Computed values

tetragonal Sr₂Pd₄GeSb₃ (P4̄m2) by r²SCAN -> colour parameter L* 80, CIELAB a* -3, CIE b* 35, CIELAB chroma C* 35
orthorhombic Pt₅CuZn₆ (Cmmm) by r²SCAN -> colour parameter L* 80, CIELAB a* 1, CIE b* 7, CIELAB chroma C* 7
orthorhombic Ta₅W₆Mo (Immm) by r²SCAN -> colour parameter L* 78, CIELAB a* 3, CIE b* 2, CIELAB chroma C* 3
Ca12Pd6Bi (Im-3) by r²SCAN -> colour parameter L* 74, CIELAB a* -7, CIE b* -1, CIELAB chroma C* 7
RuSb2Te (Immm) by r2SCAN+rVV10 -> colour parameter L* 76, CIELAB a* 0.00, CIE b* -1, CIELAB chroma C* 1
tetragonal CrPd₃ (I4/mmm) by r²SCAN -> colour parameter L* 81, CIELAB a* 3, CIE b* 5, CIELAB chroma C* 6
monoclinic La₆Si₂PBr₃ (C2/m) by r2SCAN+rVV10 -> colour parameter L* 57, CIELAB a* 2, CIE b* -8, CIELAB chroma C* 8
rhombohedral Ti₃N₂ (R3̄c) by r²SCAN -> colour parameter L* 76, CIELAB a* 0.00, CIE b* 6, CIELAB chroma C* 6
orthorhombic Mg₃Ga₄Al₄ (Immm) by r²SCAN -> colour parameter L* 88, CIELAB a* -3, CIE b* -4, CIELAB chroma C* 5
Ca5Zn4 (C2/m) by r²SCAN -> colour parameter L* 88, CIELAB a* 2, CIE b* 6, CIELAB chroma C* 6
tetragonal CaYIn₂ (P4/mmm) by r²SCAN -> colour parameter L* 82, CIELAB a* -1, CIE b* -4, CIELAB chroma C* 4
orthorhombic Y₃Os₈B₆ (Fmmm) by r²SCAN -> colour parameter L* 77, CIELAB a* 4, CIE b* 10, CIELAB chroma C* 11